First-principles data

formula	space group	system	method	remark	result	measured
ceria (CeO₂)	Fm3̄m, #225	sheared by +1.5% between the [001] and [110] axes	r2SCAN+D3(BJ)	-	E(ε) − E(0) 0.535 meV/atom; shear component of the stress tensor 0.864 GPa	-
α-ZnP₂	P4₃2₁2, #96	under biaxial strain of +2% in the (001) plane	DFT-r2SCAN	-	unit-cell parameter a 5.160 Å; cell parameter along the c axis 18.17 Å; D_calc 3.496 g cm⁻³; mean NN distance 2.242 Å; d_min(P–first shell) 2.183 Å; first-shell P bond distance (max.) 2.425 Å	unstrained ZnP2 (tetragonal, P41212): a = 5.074, c = 18.561 Å, density 3.51 g/cm³
orthorhombic Ba₂Zn₂SiPb	Amm2, #38	-	HISS	-	V/N 30.0 Å^3/atom	-
tetragonal VMo₃Cu₄Al₄ intermetallic	I4mm, #107	at 8 GPa	DFT-PBEsol	without LO-TO splitting	highest phonon wavenumber at q = 0 (without LO–TO splitting) 341 cm⁻¹	-
cubic ZrVRu₂ intermetallic	Fm3̄m, #225	-	MACE-MPA-0 (machine-learned potential)	-	bulk modulus 171 GPa	-
hexagonal ScGa₂ intermetallic	P6/mmm, #191	-	HSE12s	-	density of electronic states g(E) within roughly 0.2 eV on either side of the Fermi level 0.335 states/eV per atom; ⟨vF⟩ 6.982 10⁵ m/s	-
CoNiRu4	P4/mmm	-	DFT-r2SCAN	-	calculated bandgap energy 0.00 eV	-
orthorhombic Pt₂SeS	Fmmm, #69	-	PET-OMAD-S (machine-learned potential)	-	E_f -0.35 eV atom⁻¹	-